Crystal  Space group  Case  Functional  Remark  E<sub>f</sub> [eV]
CoNi2Si6  Immm  neutral Co-on-Ni antisite, 36-atom cell, from the pure elements  SCAN  doubtful: it includes the strain energy of another functional's geometry  -0.34
β-trisilicon tetranitride  -  neutral oxygen interstitial (O<sub>i</sub>), silicon-rich, 28 atoms/cell  LAK  doubtful: it includes the strain energy of another functional's geometry  1.70
Fe<sub>3</sub>CoPtNi  P3m1  neutral cobalt-on-iron antisite (Co<sub>Fe</sub>) (next to 3 Co, 6 Fe, 3 Ni and 2 Pt), supercell size: 36 atoms, reference: pure elements  PET-OMat-S (machine-learned potential)  -  -0.10
ordered In<sub>0.5</sub>GaAl<sub>0.5</sub>S<sub>3</sub>  R3  neutral lithium interstitial (Li<sub>i</sub>), supercell size: 30 atoms, reference: pure elements  PBE  doubtful: it includes the strain energy of another functional's geometry  -0.76
Rb<sub>2</sub>Hf<sub>2</sub>O<sub>5</sub>  P4/mmm  neutral oxygen vacancy (V<sub>O</sub>) (4-fold site), supercell size: 36 atoms, reference: pure elements  SevenNet-0+D3(BJ) (machine-learned potential)  -  5.55
TaMoS3Te  P3m1  neutral Ta vacancy, 24-atom cell, from the pure elements  r2SCAN+D3(BJ)  -  5.84
Ba<sub>2</sub>LaTaO<sub>6</sub>  R-3  neutral barium vacancy (V<sub>Ba</sub>), supercell size: 40 atoms, reference: pure elements  MACE-MPA-0 (machine-learned potential)  -  6.17
ThCu2H2  P6/mmm  neutral Th vacancy, 30-atom cell, from the pure elements  PBEsol  -  4.60
ordered Hg<sub>0.5</sub>Zn<sub>0.5</sub>S<sub>0.5</sub>Se<sub>0.5</sub>  R3m  neutral sulfur vacancy (V<sub>S</sub>), supercell size: 28 atoms, reference: pure elements  PET-OMat-S (machine-learned potential)  -  1.24
B2 AlIr  -  neutral aluminum vacancy (V<sub>Al</sub>), iridium-rich, 32 atoms/cell  r2SCAN  -  -0.16
Mg3Sn  Pm-3m  neutral Mg-on-Sn antisite, 32-atom cell, Sn-rich  LDA  doubtful  0.95
β-germanium(IV) nitride  -  neutral nitrogen vacancy (V<sub>N</sub>) (site 1 of 2), germanium-rich, 42 atoms/cell  PET-OMat-S (machine-learned potential)  -  2.13
ordered In<sub>0.5</sub>Ga<sub>0.5</sub>N  P3m1  neutral indium-on-gallium antisite (In<sub>Ga</sub>), supercell size: 36 atoms, reference: pure elements  PBE+D3(BJ)  doubtful: it includes the strain energy of another functional's geometry  1.13
ordered Sb<sub>2</sub>Te<sub>2.5</sub>Se<sub>0.5</sub>  P1  neutral hydrogen interstitial (H<sub>i</sub>), supercell size: 30 atoms, reference: pure elements  PBE  doubtful: it includes the strain energy of another functional's geometry  1.12
Ti<sub>2</sub>BSn  P6<sub>3</sub>/mmc  neutral titanium self-interstitial (Ti<sub>i</sub>), supercell size: 32 atoms, reference: pure elements  PBEsol  -  4.26
ordered MgS<sub>0.5</sub>Se<sub>0.25</sub>Te<sub>0.25</sub>  Cmmm  neutral selenium vacancy (V<sub>Se</sub>), supercell size: 32 atoms, reference: pure elements  PBEsol  -  3.66
Ti2CN  R-3m  neutral C vacancy, 32-atom cell, from the pure elements  PET-OMAD-S (machine-learned potential)  -  1.20
Sb<sub>2</sub>Se<sub>2</sub>Te  R3m  neutral antimony vacancy (V<sub>Sb</sub>) (next to 6 Se), supercell size: 35 atoms, reference: pure elements  r2SCAN+rVV10  doubtful: it includes the strain energy of another functional's geometry  1.76
GeBi2Te4  R-3m  neutral Te vacancy (3-fold site), 28-atom cell, from the pure elements  optB88-vdW  -  1.56
PtBi2  P31m  neutral Bi vacancy (site 3 of 3), 27-atom cell, Pt-rich  MACE-MPA-0 (machine-learned potential)  -  0.74
In<sub>2</sub>Bi  P6<sub>3</sub>/mmc  neutral bismuth vacancy (V<sub>Bi</sub>), indium-rich, 36 atoms/cell  PBE  doubtful: it includes the strain energy of another functional's geometry  0.44
WMoN2  P63/mmc  neutral Mo-on-W antisite, under +0.75% of biaxial strain in the (0001) plane (on the ordered crystal's own axes), 32-atom cell, from the pure elements  AM05  doubtful: it includes the strain energy of another functional's geometry  -0.57
LaYAl2O6  R32  neutral Y vacancy, 40-atom cell, from the pure elements  SevenNet-l3i5+D3(BJ) (machine-learned potential)  -  11.88
Hf<sub>3</sub>S<sub>2</sub>Se<sub>2</sub>Te<sub>2</sub>  -  neutral hafnium vacancy (V<sub>Hf</sub>) (next to 1 S, 3 Se and 2 Te) in a sheet, supercell size: 27 atoms, reference: pure elements  PET-OMat-S (machine-learned potential)  -  5.48
NiCuZn2  Pmmm  neutral Ni vacancy, 32-atom cell, from the pure elements  PBEsol  -  1.11
AuCu<sub>2</sub>Sn  Amm2  neutral gold vacancy (V<sub>Au</sub>), supercell size: 32 atoms, reference: pure elements  PBE  -  0.21
ordered Si<sub>0.5</sub>Ge<sub>0.5</sub>  Cm  neutral germanium-on-silicon antisite (Ge<sub>Si</sub>) (next to 3 Ge and 1 Si), biaxially strained by -2% in the (11-20) plane ({110} in cubic notation), cell of 32 atoms, germanium-rich conditions  PBEsol  doubtful  0.12
In3Ga2As5  Cm  neutral Ga-on-In antisite (site 3 of 3), 30-atom cell, from the pure elements  vdW-DF-cx  doubtful: it includes the strain energy of another functional's geometry  -0.17
ordered W<sub>0.5</sub>Mo<sub>0.5</sub>Te<sub>2</sub>  P2<sub>1</sub>/m  neutral tungsten vacancy (V<sub>W</sub>), supercell size: 24 atoms, reference: pure elements  PBE+D3(BJ)  -  1.78
In2GaAlS6  R3  neutral In vacancy (site 2 of 2), 30-atom cell, from the pure elements  PBEsol  -  4.98
3R-indium zinc sulfide  -  neutral zinc-on-indium antisite (Zn<sub>In</sub>) (4-fold site), supercell size: 28 atoms, reference: pure elements  LDA  doubtful: it includes the strain energy of another functional's geometry  0.19
HfZr3O8  Pmm2  neutral O vacancy (site 2 of 6), 24-atom cell, from the pure elements  PBE  -  5.90